rhombohedral IrAl₃ (R3̄m) by PBEsol -> volume 15.1 Å³ per atom
monoclinic CoPtSi₂ (P2₁) by MACE-MPA-0 (machine-learned potential) -> volume 12.7 Å³ per atom